Computed values

| formula | space group | system | functional | remark | result |
|---|---|---|---|---|---|
| Ga-Zn-O in the amorphous phase (Ga:Zn at. ratio 1:2) | - | Ga atom (with a share of the trapped electrons; neighbours O at 1.93, 1.96 and 2.01 Å; nearest metal Zn at 2.57 Å; 1.7 Å from the defect) at an O vacancy holding one H (charge -1; as H on metal; the missing O was bonded to 1 Ga and 3 Zn; nearest metals Zn at 1.3 Å, Ga at 1.7 Å, Zn at 2.0 Å, Zn at 2.1 Å and Zn at 3.2 Å) | HSE06 on r2SCAN geometries | such values missed their lab check; a learned potential made the glass; it may ionize in a larger cell; metals trap two of the electrons, and in HSE06 such forms are almost never as stable as charge +1 | ⁷¹Ga QCC (C_Q) -29.6 MHz; EFG asymmetry parameter η 0.40 |
| In-Ga-Zn oxide (amorphous, 1:4:1 metal atomic ratio) | - | O atom (of a hydroxyl; neighbours Ga at 1.94 Å (which has 5 O), In at 2.09 Å (5 O); H at 0.987 Å; 0.99 Å from the defect) at interstitial H (charge +1; as a hydroxyl; nearest metals Ga at 2.4 Å, Ga at 2.6 Å, In at 2.6 Å, Ga at 2.8 Å and Ga at 2.9 Å), convolved with a 1 eV broadening function, energies calibrated on the observed peak of ZnO | r2SCAN with half a core hole | not checked against measurements; a learned potential made the glass; includes a lasting rearrangement of the glass | σ_peak (O K-edge absorption, 1st of 3 peaks) 0.56 Mb; maximum cross-section σ_max of O K-edge absorption peak 2 of 3 0.98 Mb; O K-edge absorption cross section at the 3rd of 3 peaks 1.54 Mb |
| amorphous In-Zn oxide (In:Zn = 1:5) | - | O atom (bonded to 4 Zn; 2.75 Å from the defect) at an O vacancy (charge +2; the missing O was bonded to 2 In and 2 Zn; nearest metals Zn at 2.3 Å, Zn at 2.4 Å, In at 2.4 Å, In at 2.7 Å and Zn at 2.9 Å) | LAK on r2SCAN geometries | such values missed their lab check; a learned potential made the glass | oxygen-17 quadrupolar coupling C_Q 2.38 MHz |
| In-Ga-O in the amorphous phase (In:Ga at. ratio 2:1) | - | In atom (neighbours O at 2.10, 2.10, 2.12, 2.24 and 2.26 Å; nearest metal Ga at 3.18 Å; 2.59 Å from the defect) at interstitial H (charge +1; as a hydroxyl; nearest metals In at 2.6 Å, In at 2.6 Å, In at 2.8 Å, Ga at 2.8 Å and Ga at 3.0 Å) | HSE06 on r2SCAN geometries | such values missed their lab check, which had only other elements; a learned potential made the glass | nuclear quadrupole interaction constant C_Q(¹¹⁵In) -230 MHz; EFG asymmetry parameter η 0.22 |
| adsorbate-free AlN(101̄0) | - | ordered monolayer of the thiol C12H23F3S (R-SH → RS* + H*, R = 12,12,12-trifluorododecyl, H* on a surface anion), areal density 4.32 nm⁻², 2-molecule supercell | rev-vdW-DF2 | not checked against measurements | energy change per molecule on reaction of the gas with the uncoated surface (negative if energy is released) -3.91 eV; monolayer formation energy per unit area from the uncoated surface and the gas (negative if favourable) -16.9 eV/nm² |
| unsupported slab model of β-Ga₂O₃(010) built from 10 cation layers of the C2/m crystal | - | Miller indices referred to a 12.2 × 3.0 × 5.8 Å cell, 3 NH₃ adsorbed per 69 Å² surface cell on each side | LDA on r2SCAN+rVV10 geometries | not checked against measurements | surface energy per unit area (mean of both faces, relative to the crystal and free NH3 at 0 K) 0.23 J/m2; energy referenced to the bulk β phase (space group C2/m) and free NH₃ molecules at 0 K 49.0 meV per cation; ΔE per adsorbed NH₃ with respect to the clean film (negative when adsorption is favored) -2.001 eV |
| In_Cd-doped wurtzite CdS (P63mc, 1.39% of Cd sites, 2.8×10²⁰ cm⁻³) | - | regular array of uncharged dopant atoms, r2SCAN+rVV10-optimized cell of the undoped host, spin-orbit effects omitted | LAK on r2SCAN geometries | not checked against measurements | electron–dopant scattering potential (rms matrix element × cell volume) for states 0.31 Å⁻¹ apart and 0.46 eV from the band edge 240 eV Å³ |
| reaction EtCpH* → (EtCp)* + H* on Si-terminated NiSi2(111) precovered with 13.0 Si per nm² | - | 1.15 nm² cell, EtCpH: 1-ethylcyclopentadiene | harmonic transition-state theory on rev-vdW-DF2 | this method missed its lab check on clean surfaces' barriers; the barrier may be too high, as the path starts above the reactants' lowest state; the surface itself rearranges | log10 of the reactive sticking probability at 300 °C -2.0 |
| C-on-O substitutional defect near the amorphous HfO₂/amorphous InGaZn₄O₇ heterointerface | - | z = 0.2 Å into amorphous HfO₂, with z = 0 at interface 1 | HSE | one site in one model; one charge is only metastable; includes a wider rearrangement of the stack; this method missed its lab check | thermodynamic transition level ε(0/-2) relative to the valence band maximum of amorphous InGaZn₄O₇ 3.29 eV |
| initially bare tetragonal SrTiO3(001), TiO2-ended, after replacing 7.4 O per nm² by 2 Cl each | - | removal of one surface atom as TiCl4(g), 1.21 nm² cell | RPBE//r2SCAN+rVV10 | not checked against measurements; a rebuilt layer, which a real surface needn't reach; an upper bound | energy required for removal at the least strongly held site found, any ligands being taken from the surface 0.25 eV |
| Co(acac)2(g) + Cl(g) → Co(CH₃C(O)CHC(CH₂)O)(acac)(g) + HCl(g) | - | acac: acetylacetonate | PW6B95-D3(BJ)//ωB97X-D3(BJ) | the same calculation in ωB97M-V missed its lab check on activation energies | activation enthalpy at 298 K (from separated reactants, quintet path) -27.3 kJ/mol |
| InGaZnO4 (R3m) with Re on 11.1% of the Ga sites (1.4×10²¹ cm⁻³) | - | crystal with Ga and Zn in separate layers, periodic array of neutral dopants, at the undoped r2SCAN lattice, site symmetry m, no spin-orbit coupling | r²SCAN | not checked against measurements; another form is close in energy, and other methods may prefer it | energy separation of filled and empty bands in the doped crystal at the calculated k-points 0.230 eV |
| La/Li-substituted BaZrO₃ in the perovskite structure (1 Ba-site La and 1 Ba-site Li per 8 f.u.) | - | stress-free Pm cell, most stable ordering found, pseudocubic frame with a ≤ b ≤ c, single-domain state at 0 K, strain held fixed | r2SCAN+rVV10 with PBEsol's Born charges and ε∞ | this method missed its lab check; a very soft mode makes the permittivity uncertain along one axis; the cell is polar, so this may be a frozen ferroelectric's response | minimum eigenvalue of the total (electronic + ionic) dielectric tensor 41.4; intermediate principal static relative permittivity 62.5; maximum principal static relative permittivity 78.3 |
| Ga vacancy near the SiO₂/GaN interface, polar faces | - | GaN (0001̄) N-face against SiO₂, interface 2, 1.2 Å into GaN, site bonded to 4 N | HSE | one site in one model; includes a wider rearrangement of the stack; not converged with the cell's size; this method missed its lab check | thermodynamic transition level ε(+2/+1) relative to the valence band maximum of amorphous SiO₂ 2.52 eV; trap depth below the conduction band of amorphous SiO₂, +2/+1 transition 4.95 eV; (+1/0) charge transition level above the VBM of GaN 1.59 eV; CTL (+1/0) depth below the GaN CBM 1.62 eV; thermodynamic transition level ε(+1/0) relative to the valence band maximum of amorphous SiO₂ 2.65 eV; trap depth below the conduction band of amorphous SiO₂, +1/0 transition 4.83 eV |
| Si₂H₆ adsorbed on the Si-terminated Mo₃Si(110) surface pre-covered by 7.4 Br nm⁻² | - | lateral cell area: 1.35 nm² | r2SCAN+rVV10//rev-vdW-DF2 | the same calculation in rev-vdW-DF2 missed its lab check on clean surfaces; an adsorbate has partly split; it binds differently on the clean surface | change in E_ads with respect to the pristine surface (positive = less strongly bound) 1.55 eV |
| w-Al₀.₈₆Sc₀.₁₄N(0001) capacitor (Ta(111) electrodes, shorted, V = 0) | - | abrupt-interface single-domain slab with 8 cation planes, minority cations forming ordered zigzag chains, film lattice imposed in plane on bcc Ta | r2SCAN+rVV10 | not checked against measurements; an electrode reconstructed | out-of-plane electric field Ez inside the film (negative if antiparallel to P) -0.3 MV/cm |
| amorphous In-Ga oxide (In:Ga = 3:1) | - | In atom (bonded to 6 O; 3.20 Å from the defect) at interstitial H (charge +1; as a hydroxyl; nearest metals Ga at 2.2 Å, In at 2.6 Å, In at 3.0 Å, Ga at 3.1 Å and In at 3.2 Å) | HSE06 on r2SCAN geometries | such values missed their lab check, which had only other elements; a learned potential made the glass | nuclear quadrupole interaction constant C_Q(¹¹⁵In) 194 MHz |
| clean Ir(111) single-crystal surface | - | ordered monolayer of the carboxylic acid C9H18O2 (R-COOH → RCOO* + ½ H2, R = octyl) | r2SCAN+rVV10 on rev-vdW-DF2 geometries | this kind of calculation missed its lab check | surface coverage that minimizes the energy per molecule (out of 3.93, 4.49 and 5.24) 3.93 molecules/nm² |
| interstitial Mo atom in densified a-SiO₂ | - | EF at midgap | HSE06 on r2SCAN geometries | not checked against measurements; the glass is a bond-switching model | energetically favored charge state 1 e |
| TiTaN2 | I41/amd | F trapped at a vacancy of Ti, F next to 6 N and 2 Ta and 1 Ti | r²SCAN | the real crystal is probably full of vacancies, unlike this ideal one | F Bader charge -0.73 e; volume of the F atom's Bader basin 8.6 Å³ |
| m-ZrO₂ | - | Y_Zr-Ta_Zr complex, charge -1, spin 1/2, about C1 symmetry, nucleus: Zr with 7 O at 2.05 to 2.28 Å, 3.43 Å from the atom with the most spin | r2SCAN on HSE06 geometries | - | atomic spin population (Voronoi partitioning) 0.017 electrons |
| Ga-Zn-O in the amorphous phase (Ga:Zn at. ratio 5:1) | - | Ga atom (bonded to 5 O at 1.86 to 2.13 Å), no defects, quench #6 | r²SCAN | such values missed their lab check; a learned potential made the glass | ⁷¹Ga QCC (C_Q) -19.6 MHz; EFG asymmetry parameter η 0.39 |
| SiH₂I₂ on a fluorinated rutile TiO₂(110) slab with 5.2 terminal and 5.2 bridging F per square nanometre | - | coverage 0.87 per nm², reacted: split into SiHF2I (with F2 from the surface, unbound) and HI (unbound), 1 Si-H and 1 I-Si bonds opened and 1 I-H bond formed | HSE06-D3//r2SCAN+rVV10 | not checked against measurements; electrons probably enter the slab's conduction band, so it's sensitive to the cell and method; depends on the slab's thickness; the surface is metastable, as it has a lower form; other products may be lower | reactive adsorption energy from the gas (negative if exothermic) -1.65 eV |
| fluorinated α-Al2O3(0001), with 10.2 F per nm² | - | ligand transfer F* + HI → I* + HF, which hands I to a top Al atom (originally bonded to 2 O and 2 F), 1.37 nm² cell | r2SCAN+rVV10 | the starting site has a lower form | Bader charge of the reacting Al at the TS 2.56 e; Bader charge of the reacting F at the TS -0.79 e; Bader charge of the reacting H at the TS 0.51 e; Bader charge of the reacting I at the TS -0.50 e |
| aqueous species Sc(C₆H₄O₂)₂(H₂O)₂⁻ | - | distorted octahedral, singlet, ligand bound by 4 phenolic O; ligand, in any protonation state: catecholate | B3LYP-D4/C-PCM with no outer waters | - | highest harmonic vibrational frequency 3833 cm-1 |
| HfO2 | Pca21 | Al on Hf's site next to Si on Hf's site, charge 0, spin 1/2, about C1 symmetry, nucleus: Hf with 7 O at 2.04 to 2.25 Å, 2.25 Å from the atom with the most spin | r2SCAN on HSE06 geometries | a lower, rearranged state exists; the electron may be partly the host's own | atomic spin population (Voronoi partitioning) -0.008 electrons |
| MgO | Fm-3m | Cr on Mg's site, charge +2, spin 1, about C2h symmetry | DD-PBE0 on HSE06 geometries | - | total chromium spin population 2.00 electrons; total magnesium spin population 0.01 electrons; total oxygen spin population 0.00 electrons |
| the reaction chd* → cyclo[CH2CHCHCHCHCH]* + H* on Ru(0001) precovered with 7.9 CO per nm² | - | 1.02 nm² cell, chd: 1,3-cyclohexadiene | harmonic transition-state theory on r2SCAN+rVV10//rev-vdW-DF2 | the same calculation in rev-vdW-DF2 missed its lab check on clean surfaces' barriers; any barrier to entering the layer is left out; may be too fast, as any rise to the separated fragments isn't counted | log₁₀ of the reaction probability per gas-surface collision at 300 °C, without blocking by the layer 0.0 |
| α-quartz SiO2(10-10) with 7.6 vicinal silanols per nm² | - | Cl atom (bonded to B; accepting an H bond from O; one of 3 alike) of intact adsorbed BCl3, coverage 0.76 per nm² | PBEsol ΔSCF on r2SCAN+rVV10 geometries | its lab check passed, but had no case like this | Cl 2p3/2 core-level binding energy (CLBE, from the surface's pre-adsorption vacuum level, aligned to one measured peak) 205.00 eV |
| Al₃Ni₂ | P3̄m1 | Ti diffusing by the vacancy mechanism, replacing aluminum, with an aluminum-site vacancy as its partner | optB86b-vdW on r2SCAN geometries | the same calculation in r2SCAN missed its lab check; an upper bound | extrinsic diffusion activation energy (fixed vacancy concentration) 0.54 eV |
| In-Zn-O in the amorphous phase (In:Zn at. ratio 1:2) | - | O atom (bonded to 2 In and 1 Zn; 3.94 Å from the defect) at an O vacancy (charge +2; the missing O was bonded to 2 In and 2 Zn; nearest metals Zn at 2.2 Å, In at 2.5 Å, In at 2.6 Å, Zn at 2.7 Å and Zn at 3.1 Å) | r²SCAN | not checked against measurements; a learned potential made the glass; without the cell's charged background, about 0.2 eV higher per unit of positive charge; with the core hole its sign may differ | O 1s BE shift (initial state only) vs. mean O BE of the defect-free film 0.44 eV; O 1s binding energy shift in the initial-state approximation, relative to the same atom without the defect 0.10 eV |
| InP | - | In_P, q = +2, S = 1, approx. C3v | DD-PBE0 on HSE06 geometries | the ground state is unsure | total indium spin population 1.28 electrons; total phosphorus spin population 0.71 electrons |